First-principles data

According to rev-vdW-DF2, a subsurface N interstitial in NiAl(110) (Al/Ni termination) (1.4 N atoms/nm², lowest-energy site 2.15–4.3 Å below the surface) has a largest host-lattice atomic displacement u_max of 0.43 Å and an energy cost of distorting the host lattice of 0.90 eV.
At the rev-vdW-DF2 level, the TS geometry for migration of atomic hydrogen into Ru(0001) (H coverage 10.5 nm⁻² (6 per cell), least strongly bound atom between its lowest-energy surface and subsurface (depth ≤ 2.15 Å) sites, others stay on the surface) (remark: the saddle leads to a state with another adatom moved) shows a largest atomic displacement in the host lattice caused by all the cell's hydrogen atoms together of 0.12 Å and a total strain energy of the substrate in the simulation cell, arising from all its H atoms of 0.29 eV.